## ZrTi2O6 in P1
r2SCAN results
stiffness matrix element C44: 49.4 GPa
stiffness matrix element C55: 100 GPa
stiffness matrix element C66: 64.7 GPa
stiffness matrix element C14: -4.0 GPa
stiffness matrix element C15: 5.7 GPa
stiffness matrix element C16: 0.6 GPa

## ScMg2Rh4In in P4/mmm
r2SCAN results
stiffness matrix element C11: 245 GPa
stiffness matrix element C12: 90.1 GPa
stiffness matrix element C13: 107 GPa
stiffness matrix element C33: 229 GPa
stiffness matrix element C44: 80.6 GPa
stiffness matrix element C66: 64.5 GPa

## Sr2Bi2O5 in P21/c
r2SCAN results
stiffness matrix element C46: -8.4 GPa

## Rh4CuGa3 in R-3m
r2SCAN results
stiffness matrix element C11: 343 GPa
stiffness matrix element C12: 160 GPa
stiffness matrix element C13: 141 GPa
stiffness matrix element C33: 351 GPa
stiffness matrix element C44: 81.0 GPa
stiffness matrix element C14: -20.3 GPa